Compound  Functional  Electron barrier from the first layer into the second [eV]  Hole barrier from the first layer into the second [eV]  Calculated first layer's gap [eV]  Calculated second layer's gap [eV]
junction between InAs1−xPx (x = 0.375) and InAs1−xPx (x = 0.0625) grown on InAs0.25P0.75(001)  HSE06 + SOC  -0.141  -0.166  0.688  0.381
ZnS0.25Se0.4375Te0.3125/MgS on ZnSe(001)  HSE06 + SOC  0.502  2.17  1.87  4.54